Crystal  Space group  Case  Theory  Strain energy [meV atom⁻¹]  Average in-plane stress (tensile positive) [GPa]
CrFeNi2  Pmmm, no. 47  biaxial ε∥ = +0.8%, (001) plane  SevenNet-l3i5 (machine-learned potential)  1.555  2.813